First-principles data

* a Ga vacancy near the interface of pseudomorphic Al0.5Ga0.5N on GaN(0001), 6.2 Å into the GaN from interface 1, the Ga face, (0001), of GaN against Al0.5Ga0.5N, at a site bonded to 4 N: HSE (remark: one site in one model; a metastable level; the defect moves or rebonds away from this site; this method missed its lab check; includes rebonding) position of the vertical +3 → +2 level above the top of the valence band of GaN 2.17 eV, structural relaxation energy after vertical charging, q = +3 to q = +2 1.26 eV, position of the vertical +2 → +3 level above the top of the valence band of GaN -0.23 eV, structural relaxation energy after vertical charging, q = +2 to q = +3 1.14 eV, 1D configuration coordinate offset ΔQ, charge states +3/+2 13.6 amu^½ Å